Calculated properties

At the r2SCAN meta-GGA level, As at the O position in cubic TiSrO₃ shows an on-site magnetic moment of As in the +6 charge state, integrated over the PAW sphere of 0.26 μ_B.